Simulation summary

wurtzite Al0.75Sc0.25N with Ca on 2.08% of the cation sites and Zr on 2.08% of the cation sites, stress-free, one quasi-random Al34Sc12ZrCaN48 cell | r2SCAN+rVV10 | mean Bader charge on Al atoms: 2.49 e | mean Bader charge on Sc atoms: 1.88 e | mean Bader charge on Ca atoms: 1.42 e | mean Bader charge on Zr atoms: 2.32 e | mean Bader charge on N atoms: -2.32 e
wurtzite Al0.67Sc0.33N with Ga on 8.33% of the cation sites, (0001) film at +2% biaxial strain, one quasi-random Al28Sc16Ga4N48 cell | r2SCAN+rVV10 | mean Bader charge on Al atoms: 2.49 e | mean Bader charge on Sc atoms: 1.89 e | mean Bader charge on Ga atoms: 1.63 e | mean Bader charge on N atoms: -2.22 e